Computed values

HSE06 hybrid DFT gives thortveitite-type indium digermanate a ν of the strongest IR band at the HSE06 level of 723 cm⁻¹, an IR intensity of the strongest mode (HSE06) of 1639 km/mol per formula unit, a ΣI_IR/V (all modes, HSE06) of 52.42 km/mol per Å³, a strongest IR line intensity normalized to the sum of all IR intensities, calculated with HSE06 of 22 % and an ω$_{max}$(Γ) in HSE06 without LO-TO splitting of 1030 cm⁻¹.